DFT results

[isotropic Eliashberg theory in r2SCAN] ScC (scandium monocarbide) in Pnma, No. 62: superconducting temperature by isotropic Eliashberg theory = 1.0 K
[r²SCAN] KSnO2 in P-1: electronic permittivity by r2SCAN = 3.65